DFT results

Q: What does r2SCAN+rVV10 give for triclinic Zn11SnTe8Se4 (P1)?
A: The bulk modulus is 48 GPa.

Task: estimate the r2SCAN+U result for La7Cu16ZrO32 (P1) (remark: the magnetic order is undecided).
Answer: largest atomic magnetic moment 0.64 μB, saturation magnetisation μ_0M_s 0.16 T and energy change from FM to the most stable non-FM ordering 1 meV per magnetic atom

Q: What does DD-r2SCANH with spin-orbit coupling give for orthorhombic InS (Pnnm)?
A: The DD-r²SCANH E_g(min. direct) − E_g(fundamental) is 0.74 eV.

Task: estimate the the study of doping limits (r2SCAN, against HSE06's band edges) result for Ca2AgReO6 (P21/c).
Answer: lowest Fermi level attainable by p-type doping, referenced to the VBM 0.93 eV

Task: estimate the HSE06 (on a learned potential's structures, which DFT didn't relax again where its forces were small, with any size correction from that potential's own relaxations, and in HSE06's lattice) result for monoclinic LaScSi2B2O10 (Pc) (ion: Cu, by: interstitial, directions: 1).
Answer: lowest barrier to long-range interstitial Cu migration with the HSE06 hybrid functional 2.97 eV

Task: estimate the DFT (r2SCAN) result for a (0001) slab of trigonal Pt2Nb4N3 (P-3m1) (slab: large).
Answer: r²SCAN ΔE_ads(F) 0.22 eV

Task: estimate the r2SCAN+U result for Ni8AlGe7Te8O48 (P312) (remark: the magnetic order is undecided).
Answer: largest atomic magnetic moment 1.77 μB, saturation magnetisation μ_0M_s 0.14 T, magnitude of the spin polarisation P at the Fermi energy 87 % and energy change from FM to the most stable non-FM ordering -3 meV per magnetic atom

Task: estimate the DFT (r2SCAN) result for trigonal ordered Cs0.5Li0.5Mg3B7F28 (P-3).
Answer: surface area fraction of the dominant form on the equilibrium crystal shape 72 % and elongation ratio of the Wulff shape 1

Task: estimate the DFT (r2SCAN) result for cubic YMgCu4 (F-43m).
Answer: G-modulus 49 GPa and Young's modulus 127 GPa

Task: estimate the hybrid DFT (HSE06) result for orthorhombic YIrO3 (Pnma).
Answer: theoretical E_g^dir 2.80 eV, theoretical band gap including spin-orbit coupling 2.66 eV, density 9.55 g/cm3 and decomposition energy (negative if stable) 51 meV atom⁻¹

Q: What does DFT (r2SCAN) give for monoclinic K3AgHgSb2 (Pc)?
A: The G-modulus is 6 GPa and the Young's modulus is 15 GPa.

Q: What does DFT (r2SCAN) give for MgBeS2 (I-42d)?
A: The net magnetization is 0.00 μB per atom.